Simulation summary

[r²SCAN] Rh2O3(II)-type In₂O₃, (001)-oriented surface: surface energy = 1.48 J/m²
[r²SCAN] Ge₂MoO₅ [#14]: energy of formation = -1.64 eV per atom